Calculated properties

a RhAl(110)/Pca2_1-HfO2(001)/RhAl(110) heterostructure under short-circuit boundary conditions (8 cation planes thick, CsCl-type RhAl strained to fit the film, abrupt single-domain model, polarization counted from cubic fluorite, polarized from bottom to top, with one O moved from the film's outermost layer into the electrode at the top interface, one per 79 Å², neutral cell, planes counted from the interface that the polarization points away from) was studied in r2SCAN+rVV10 (remark: not checked against measurements; an electrode reconstructed), where its polar cation–anion off-centring along the film normal in cation layer 2 equals 0.29 Å, its polar cation–anion off-centring along the film normal in cation layer 3 equals 0.30 Å, its polar cation–anion off-centring along the film normal in cation layer 4 equals 0.31 Å, its polar cation–anion off-centring along the film normal in cation layer 5 equals 0.31 Å, its polar cation–anion off-centring along the film normal in cation layer 6 equals 0.32 Å and its polar cation–anion off-centring along the film normal in cation layer 7 equals 0.32 Å.